DFT results

nitrided SiO2 on Si0.75Ge0.25(110) strained to Si, Ge atom (bonded to 3 Si at 2.37 to 2.40 Å and 1 Ge at 2.44 Å; 2.6 Å into the Si0.75Ge0.25 from the interface) in a stack | HSE06 ΔSCF (remark: atoms' shifts narrowly missed their lab check; one small model of the interface) | Ge 2p chemical shift from the average binding energy in the bulk-like region of the Si$_{0.75}$Ge$_{0.25}$: 0.05 eV
non-crystalline In-Zn oxide of metal composition In:Zn = 1:3, Zn atom (bonded to 4 O at 1.94 to 2.03 Å) (the lower in coupling of 2 such), defect-free, melt-quenched sample 1 | LAK on r2SCAN geometries (remark: such values missed their lab check; a learned potential made the glass) | C_Q (e²qQ/h) of ⁶⁷Zn: -15.7 MHz
bare a-InGaZnO$_4$, surface Zn atom (bonded to 3 O, and to Cl of the adsorbate; 1.8 Å below the adsorbate-free surface's top heavy atom) beside intact adsorbed SiH2Cl2, at a coverage of 0.86/nm² | r2SCAN+rVV10 (remark: one small patch, and a learned potential made the glass; at best metastable, as a reacted form is lower) | smallest bond length d(Zn–O): 1.89 Å | length of the longest zinc–oxygen bond: 1.98 Å | interatomic distance of the Zn-Cl bond (substrate to adsorbate): 2.53 Å
Si(100)-(2×1), with one Cl on each dimer atom, etch step (*Ge)2SiCl2 + Cl(g) → (*Ge)SiCl3 + *Ge• (Cl• breaking the Si-Ge back bond, from the Si side; once the site has reacted with 1 Cl2; Ge in place of two of the site's Si neighbours), 1.18 nm² cell | HSE06-D3(BJ)//r2SCAN+rVV10 (remark: this method missed its lab check on barriers; includes the strain of a crowded layer; semilocal DFT tends to lower or remove radicals' barriers; the path was followed in a higher electronic state; the saddle may be that of another motion) | ΔE‡ relative to the adsorbed state: 0.05 eV | E$_a$,rev: 2.43 eV
native copper oxide modeled as Cu$_2$O(100) with 5.6 bridging OH nm⁻², reaction C6H11O* + H2 → C6H12O + H* at a full inhibitor layer of 3-hexyne (bound by hexyne + H* → C6H11*; 2.8 per nm²), 1.43 nm² supercell, gas pressure 10 Pa | transition-state theory on HSE06-D3(BJ)//r2SCAN+rVV10 (remark: r2SCAN+rVV10 missed its lab check on layers' densities and losses; an unconfirmed saddle; with estimated vibrations) | Arrhenius activation energy E$_a$ with the adsorbed state as initial state, T = 250 °C: 1.03 eV | log10 of the first-order rate constant for reaction of the adsorbed species, in s⁻¹, at 250 °C: 1.9 | log10 of the reverse rate constant in s⁻¹ at 250 °C: 12.5 | log10 of the reactive sticking probability at 250 °C: -11.4
5-atom iron nucleus on the graphene surface, no reaction with the surface | r2SCAN+rVV10 (remark: this method missed its lab check) | energy of the heaped or upright form less the flat-lying form: -1.49 eV
low-k organosilicate glass (SiCOH) with a 1:3 CH3:Si ratio (Si$_{30}$C$_{10}$O$_{55}$H$_{30}$ supercell), one Xe atom, bottleneck geometry for a single cell: centre to nearest atom of the empty glass 2.05 Å, shortest guest–glass separation Xe···H 2.82 Å | r2SCAN+rVV10 (remark: not checked against measurements; the glass is a bond-switching model) | overall permeation barrier along the optimal minimum-energy path (MEP) through the glass, referenced to the isolated gas species: 0.78 eV | migration energy E$_m$ (deepest site to the peak of the lowest-barrier path across the glass): 1.01 eV | zero-point contribution to the permeation barrier: 0.01 eV
gaseous Cu2(C9H18N2)2(OtBu)2 (C9H18N2 has SMILES CC(C)N1[C-]=[N+](C(C)C)CC1), from the crystal with space group P21/c, 2 formula units per primitive cell | rev-vdW-DF2 | total dipole moment μ$_{tot}$: 0.00 D | average copper–carbon bond length: 1.838 Å | average copper–oxygen bond length: 1.970 Å
m-zirconia, $\mathrm{Si_{Zr}}$, total magnetization (μB): 1 for q = +1, 0 for q = 0, metastable minimum for q = 0 | DD-r2SCAN (remark: it has rearranged away from the named sites) | donor level (+1/0) above E$_v$: 1.48 eV | donor level (+1/0) below E$_c$: 4.53 eV
B4 zinc oxide, $\mathrm{V_{O}}$, total magnetic moment 0 μB for q = +2 and 1 μB for q = +1 | DD-r2SCAN (remark: one charge is never the lowest (negative U); from an extrapolated curve; such barriers missed their lab check, and real ones can be far lower) | height of the crossing point above the initial-state minimum in the configuration coordinate diagram, electron capture at q = +2: 0.00 eV | non-radiative electron-capture barrier by Marcus theory, starting from charge state +2: 0.01 eV | Marcus barrier height for hole trapping at the defect with charge +1: 0.32 eV
bare Mo(110), reaction Mo-[C5H13O2Si]* + MoO2Cl2 → Mo-MoOCl2(O[C5H13O2Si])* at a full inhibitor layer of trimethoxy(propyl)silane (bound by Si(nPr)(OMe)3 → SiC5H13O2* + CH2O* + ½ H2; 2.0 per nm²), 1.54 nm² cell | rev-vdW-DF2//r2SCAN+rVV10 (remark: not checked against measurements) | adsorbed-product state energy with respect to the isolated reactants: -1.77 eV
CH$_3$CCHC* → CH$_2$CCHC* + H* on Co(0001) | harmonic transition-state theory on r2SCAN+rVV10//rev-vdW-DF2 (remark: the same calculation in rev-vdW-DF2 missed its lab check on barriers) | log10 of the forward rate constant in s⁻¹ at 200 °C: 7.8 | log10 of the forward rate constant in s⁻¹ at 300 °C: 8.6 | log10 of the forward rate constant in s⁻¹ at 400 °C: 9.2 | log10 of the reverse reaction rate per site in s⁻¹ at unit coverages and 300 °C: 8.5
amorphous mixed oxide of indium, gallium and zinc in the atomic proportions 2:1:1, Zn atom (bonded to 4 O at 1.94 to 2.05 Å), defect-free, melt-quenched sample 4 | LAK on r2SCAN geometries (remark: such values missed their lab check; a learned potential made the glass) | C_Q (e²qQ/h) of ⁶⁷Zn: 25.1 MHz
BN adsorbed on the Si-terminated NiSi$_2$(111) surface | rev-vdW-DF2 | nearest surface Si distance from adsorbate B: 1.98 Å | nearest surface Ni distance from adsorbate B: 2.21 Å | nearest surface Si distance from adsorbate N: 1.75 Å | d_B–N of the adsorbed species: 1.31 Å
Ta-doped 2H-WSe$_2$ (P63/mmc, 12.5% of W sites substituted, 2.0×10²¹ cm⁻³), bulk layered host at its undoped r2SCAN+rVV10 lattice constants, regularly spaced neutral dopants, without spin-orbit effects | r2SCAN on r2SCAN+rVV10 geometries (remark: not checked against measurements) | doped-to-undoped band velocity ratio at the Fermi surface, corrected for supercell band folding: 0.98 | Fermi-surface spectral weight of the unfolded band: 87 % | projection of the band onto Ta atoms at the Fermi surface: 12 % | site-projected band weight at the Fermi surface (replaced atom, before doping): 9.4 %
supported W_5 cluster on a single layer of MoS$_2$, no reaction with the surface | rev-vdW-DF2 (remark: the same calculation in r2SCAN+rVV10 missed its lab check; rests on an intact structure that is metastable against reacting with the surface; the flat form isn't level) | energy of the heaped or upright form less the flat-lying form: -2.41 eV